At the r2SCAN level, MgPd4Au [Cmmm] shows an absorption of a small sphere in water (400 to 700 nm) of 20 μm²/μm³ and an absorption of a small sphere in water (700 to 1350 nm) of 4.4 μm²/μm³.

At the r2SCAN level, CaPtSn3 [I4mm] shows an absorption of a small sphere in water (400 to 700 nm) of 13 μm²/μm³ and an absorption of a small sphere in water (700 to 1350 nm) of 4.9 μm²/μm³.